## MnNi5Sn2N2 (I4/mmm)
DFT (PBEsol) results
remark: doubtful: the cell and its end members may not have kept one structure
mixing enthalpy with respect to Pm-3m Mn3SnN and Pm-3m Ni3SnN: -18.16 meV per atom